Simulation summary

r2SCAN run on delta-NbNi3 finished: net spin moment = 0.00 Bohr magnetons per atom
r²SCAN+U run on gallium uranium oxide Ga2UO6 [P-31m, trigonal] finished: net spin moment = 0.00 Bohr magnetons per atom
r2SCAN run on barium titanium niobium oxide Ba4TiNb9O18 [P4/mmm, tetragonal] finished: net spin moment = 0.00 Bohr magnetons per atom
r2SCAN run on lead germanide PbGe3 [P-4m2, tetragonal] finished: net spin moment = 0.00 Bohr magnetons per atom